aluminium nitride, defect pair of substitutional carbon on the nitrogen site and substitutional lithium on the aluminum site, charge 0, spin 1/2, about Cs symmetry, nucleus: Al with 3 N at 1.87 to 1.89 Å and 1 C at 2.21 Å, 2.21 Å from the atom with the most spin, mean of 2 alike / r2SCAN on HSE06 geometries (remark: this charge is never the stable one) / quadrupole coupling eQVzz/h of ²⁷Al 12.5 MHz / net spin on the atom (in its Voronoi cell) 0.049 electrons
α-aluminum(III) oxide (space group R-3c, No. 167), defect pair of substitutional germanium on the aluminum site and substitutional zinc on the aluminum site, charge -1, spin 1/2, about C3 symmetry, nucleus: Al with 6 O at 1.85 to 2.00 Å, 3.56 Å from the atom with the most spin, mean of 3 alike / r2SCAN on HSE06 geometries (remark: this charge is never the stable one) / quadrupole coupling eQVzz/h of ²⁷Al -3.80 MHz / net spin on the atom (in its Voronoi cell) 0.002 electrons